When ThSi2-type yttrium disilicide (I4_1/amd) (+3% (110) biaxial strain) is calculated with r2SCAN meta-GGA (remark: without LO-TO splitting), the maximum zone-center phonon frequency (no LO-TO splitting) is 396 cm-1.
When Ba2 Br2 Mg1 S2 (I4/mmm) is calculated with DFT (PBEsol), the mean atomic volume is 28.3 Å³/atom.
When Ag4RhCu (I422) is calculated with MACE-MPA-0 (machine-learned potential) (remark: doubtful: the cell is unstable against strain in DFT), the elastic stiffness constant C11 is 92.80 GPa, the elastic stiffness constant C12 is 106.1 GPa, the elastic stiffness constant C13 is 68.45 GPa, the elastic stiffness constant C33 is 134.1 GPa and the elastic stiffness constant C44 is 18.69 GPa.
We ran PET-OMAD-S (machine-learned potential) on hafnium tantalum niobium carbide (HfTa2NbC4) (Pmm2) and found that its E_f is -0.78 eV/atom.